Calculated properties

crystal	space group	theory	result
MoLaO5	P21/c	HSE06	calculated band gap 3.73 eV
CuLa6Se5	C2/m	r²SCAN+rVV10	interband ε2 (0.5 eV) 48; interband ε2 (0.75 eV) 48; interband ε2 (1 eV) 37; interband ε2 (1.25 eV) 15; interband ε2 (1.5 eV) 6.8; interband ε2 (2 eV) 3.2
Sc4SiAsSe2	P2/m	r2SCAN	interband ε2 (0.5 eV) 0.94; interband ε2 (0.75 eV) 1.9; interband ε2 (1 eV) 4.2; interband ε2 (1.25 eV) 8.1; interband ε2 (1.5 eV) 10; interband ε2 (2 eV) 13
Li2CaIrCl8	P-1	r²SCAN+rVV10	net magnetic moment 0.00 μB per atom
C26H20Mn2N4O12P2	P-1	r²SCAN+rVV10 shifted to the HSE06 gap	refractive index at 589 nm (at 32° from a) 1.54; refractive index at 589 nm (at 55° from c) 1.84; refractive index at 589 nm (at 46° from c) 2.00
Mn3OF8	Cc	r²SCAN+U shifted to the HSE06 gap	refractive index at 589 nm (at 27° from a) 2.04; refractive index at 589 nm (along b) 2.10; refractive index at 589 nm (at 29° from c) 2.19
Ga2Ru2YC	P4/mmm	r2SCAN	plasma frequency 4.04 eV; rms Fermi velocity 4.40 ×10⁵ m/s; resistivity times mean free path 14.1 ×10⁻¹⁶ Ω m²; lowest plasma frequency 3.98 eV; highest plasma frequency 4.17 eV; resistivity times mean free path along best axis 13.8 ×10⁻¹⁶ Ω m²
Nb3AgSe6	P63/mcm	r2SCAN	mean Bader basin volume (Ag) 19.3 Å³; mean Bader basin volume (Nb) 14.2 Å³; mean Bader basin volume (Se) 27.3 Å³
NiTeS	Pmn21	r2SCAN	mean Bader charge (Ni) 0.52 e; mean Bader charge (Te) 0.18 e; mean Bader charge (S) -0.70 e
FeB-type YNi	Pnma	r2SCAN	resistivity times mean free path along worst axis 25.1 ×10⁻¹⁶ Ω m²
Ga3CuPt4Ba2	P-4m2	r2SCAN	reflectance (450 nm) 46 %; reflectance (550 nm) 53 %; reflectance (633 nm) 56 %; reflectance (650 nm) 56 %
C14H13IN2PdS	P-1	r²SCAN+rVV10 shifted to the HSE06 gap	calculated onset above band gap 0.03 eV; onset of direct absorption at 10 per μm 2.58 eV; direct absorption at 589 nm 0.00 per μm; efficiency of an ideal solar cell 0.5 μm thick by direct absorption 15.8 %